At the HSE06 level, a neutral H interstitial in Ga6NP2As3 in C2 (36-atom cell) shows a theoretical max. energy gap near EF of 1.214 eV and a theoretical E_gap (HOMO-LUMO) of 0.000 eV. At the mBJ level, Va(Sn) (q = 0) (site 2 of 2) in ordered Sn1.5Si1.5N4 in C2 (calculated in a cell of 28 atoms) shows a theoretical max. energy gap near EF of 1.903 eV and a theoretical E_gap (HOMO-LUMO) of 1.903 eV. According to HSE06, Sn2CaK2S4 in C2/m has a theoretical max. energy gap near EF of 1.675 eV and a theoretical E_gap (HOMO-LUMO) of 1.675 eV. At the HSE06 level, S substituting for O (site 2 of 3) in Ba2Sc2O5 in Pbam (1 in 20) shows a theoretical max. energy gap near EF of 3.653 eV and a theoretical E_gap (HOMO-LUMO) of 3.653 eV. At the HSE06 level, ordered Mg0.375Cd0.625S in R3m shows a theoretical max. energy gap near EF of 2.677 eV and a theoretical E_gap (HOMO-LUMO) of 2.677 eV. According to DD-r2SCANH, S substituting for O in delafossite CuInO2 in R-3m (6.25% S) (remark: doubtful: differences from other cells or methods may come from unequal k-meshes, smearings or other settings) has a theoretical max. energy gap near EF of 2.345 eV and a theoretical E_gap (HOMO-LUMO) of 2.345 eV. According to r2SCAN+rVV10, Va(Ga) (q = 0) (next to 1 In and 3 S) in Ga3InSe2S2 in P-3m1 (calculated in a cell of 48 atoms) (remark: doubtful) has a theoretical max. energy gap near EF of 0.480 eV. At the LMBJ level, RhSi3As2 in P1 (remark: doubtful) shows a theoretical max. energy gap near EF of 0.771 eV and a theoretical E_gap (HOMO-LUMO) of 0.771 eV. At the HSE06 level, W(Ru) (site 1 of 3) in Ru2Ge3 in P-4c2 (sublattice concentration 1/16) (remark: doubtful: the moment doesn't fit the electron count, so bands are partly filled on this k-mesh) shows a theoretical max. energy gap near EF of 0.404 eV, a theoretical E_gap (HOMO-LUMO) of 0.000 eV, a total spin magnetic moment of the cell of 1.75 μ_B and a maximum atom-resolved spin moment of 0.760 μ_B. As measured, undoped Ru2Ge3 (tetragonal (high-temperature), P-4c2) has a band gap of 0.34 eV (high-temperature phase, from resistivity, resistivity vs temperature). At the RS-DDH level, Y(Sc) (site 1 of 3) in AlIn3Sc3N7 in R3m (sublattice concentration 1/9) shows a theoretical max. energy gap near EF of 2.129 eV and a theoretical E_gap (HOMO-LUMO) of 2.129 eV. According to HISS, Cl(Au) (q = 0) in a sheet of AuAgCl4 (calculated in a cell of 36 atoms) has a theoretical max. energy gap near EF of 3.048 eV and a theoretical E_gap (HOMO-LUMO) of 3.048 eV. According to TPSS, Si(As) (site 4 of 4) in AlGa7P4As4 in P3m1 (sublattice concentration 1/12) has a theoretical max. energy gap near EF of 0.742 eV and a theoretical E_gap (HOMO-LUMO) of 0.000 eV.